When rock-salt ScN (Fm-3m) is calculated with PW91 (remark: doubtful: it includes the strain energy of another functional's geometry), the formation energy from the elements is -2.22 eV/atom. Measurements on it find a formation enthalpy of -284.5 kJ/mol (single crystal, 298 K).
We ran PW91 on tetragonal WMoGeSi3 (#99) (remark: doubtful: it includes the strain energy of another functional's geometry) and found that its formation energy from the elements is -0.23 eV/atom.
When rhombohedral CoNiSi2As2 (#160) is calculated with DFT (LDA) (remark: doubtful: it includes the strain energy of another functional's geometry), the formation energy from the elements is -0.19 eV/atom.
When rhombohedral SnCSi6 (#160) is calculated with r2SCAN+rVV10 (remark: doubtful: it includes the strain energy of another functional's geometry), the formation energy from the elements is 0.28 eV/atom.
We ran DFT (LDA) on orthorhombic TiNbO4 (#65) and found that its formation energy from the elements is -3.18 eV/atom.
When cubic Sr2FeH6 (#225) is calculated with DFT-PBEsol, the formation energy from the elements is -0.58 eV/atom.
When SnPtSe4 (C2/m) is calculated with DFT (LDA) (remark: doubtful: it includes the strain energy of another functional's geometry), the formation energy from the elements is -0.36 eV/atom.
We ran DFT-r2SCAN on tetragonal HfSnGe2O8 (#82) and found that its formation energy from the elements is -2.33 eV/atom.